* SrIrNiSb2, film with its surfaces parallel to the (100) planes, ~11 Å thick, indexed on the ordered crystal's axes, outermost Ir replaced by Ru: HSE06 hybrid DFT work function 3.91 eV